Calculated properties

According to PBEsol, a (0001)-oriented slab of Ba2NiF6 (film thickness ~9 Å, plane indexed on the ordered lattice, Sr replacing the outermost Ba atoms) has a mean distance to the closest neighbouring atom of 2.119 Å, a thickness d from the bottommost to the topmost atom of 6.582 Å and a distance from a substituent to the closest unsubstituted atom of the slab of 2.470 Å.

At the r2SCAN level, the (100) surface plane of Na2PtS2 (Cmc21, #36) (3.6 Å slab) shows a mean distance to the closest neighbouring atom of 2.459 Å, a height difference between the highest and lowest nuclei in the film of 2.367 Å and a minimum nearest-neighbour distance of 2.209 Å.

At the PBEsol level, the (010) surface plane of Bi3AsTe3 (P21/m, #11) (6.5 Å slab) shows a mean distance to the closest neighbouring atom of 2.830 Å, a height difference between the highest and lowest nuclei in the film of 6.558 Å and a minimum nearest-neighbour distance of 2.709 Å.

At the PBEsol level, the (010) surface plane of Ge3Se2Te (P21/m, #11) (4.0 Å slab) shows a mean distance to the closest neighbouring atom of 2.565 Å, a height difference between the highest and lowest nuclei in the film of 2.177 Å and a minimum nearest-neighbour distance of 2.519 Å.

According to PBEsol, a (100)-oriented slab of Hf3Al2 (t ≈ 11 Å, outermost Al atoms replaced with Ga) has a mean distance to the closest neighbouring atom of 2.741 Å, a thickness d from the bottommost to the topmost atom of 10.18 Å and a distance from a substituent to the closest unsubstituted atom of the slab of 2.618 Å.

At the r2SCAN level, the (100) surface plane of ordered Sc0.25In0.5Al0.25N (I-4, #82) (9.6 Å slab) shows a mean distance to the closest neighbouring atom of 1.966 Å, a height difference between the highest and lowest nuclei in the film of 9.069 Å and a minimum nearest-neighbour distance of 1.796 Å.

At the PBEsol level, the (010) surface of Sr2CeIrO6 (P21/c) (8.8 Å film) shows a mean distance to the closest neighbouring atom of 2.085 Å, a height difference between the highest and lowest nuclei in the film of 7.711 Å and a minimum nearest-neighbour distance of 1.859 Å.

At the r2SCAN level, the (11-20) surface plane of Mo2GaC (R3m, #160) (9.0 Å slab) shows a mean distance to the closest neighbouring atom of 2.202 Å, a height difference between the highest and lowest nuclei in the film of 7.865 Å and a minimum nearest-neighbour distance of 1.974 Å.

According to r2SCAN, the (100) surface plane of TiW4 (I4/m, #87) (10.6 Å slab) has a mean distance to the closest neighbouring atom of 2.663 Å, a height difference between the highest and lowest nuclei in the film of 9.454 Å and a minimum nearest-neighbour distance of 2.558 Å.

At the r2SCAN level, the (100) surface of SrCo2GeP (I4mm) (7.5 Å film) shows a mean distance to the closest neighbouring atom of 2.360 Å, a height difference between the highest and lowest nuclei in the film of 6.077 Å and a minimum nearest-neighbour distance of 2.095 Å.

At the r2SCAN level, the (110) surface plane of NbP2 (C2/m, #12) (9.0 Å slab) shows a mean distance to the closest neighbouring atom of 2.420 Å, a height difference between the highest and lowest nuclei in the film of 8.204 Å and a minimum nearest-neighbour distance of 2.157 Å.

At the PBEsol level, the (101) surface of U2BiN2 (I4/mmm) (7.4 Å film) shows a mean distance to the closest neighbouring atom of 2.343 Å, a height difference between the highest and lowest nuclei in the film of 5.745 Å and a minimum nearest-neighbour distance of 2.094 Å.